{"compound": "bare amorphous HfO2", "system": "surface Hf atom (bonded to 5 O, and to O of the adsorbate; 1.7 Å below the adsorbate-free surface's top heavy atom) beside intact adsorbed MeOH, coverage 0.84 per nm²", "method": "r2SCAN on r2SCAN+rVV10 geometries", "remark": "one small patch, and a learned potential made the glass; at best metastable, as a reacted form is lower", "ground-state Bader charge of Hf [e]": 2.65, "Bader charge on Hf in the core-hole state, including the charge of the hole [e]": 2.77}